DFT results

With PBEsol, we obtain for the magnesium cadmium tin oxide MgCd2SnO4 (space group Imm2, No. 44) (under 15 GPa) a density of states within about 0.2 eV of the Fermi level of 0.144 states/eV per atom.

Calculations on L12 Cu3Pd (space group Pm-3m, No. 221) (uniaxially strained by -1% along [001]) with LDA (VWN) yield a density of states within about 0.2 eV of the Fermi level of 0.390 states/eV per atom and a mean Fermi velocity of 6.795 10⁵ m/s.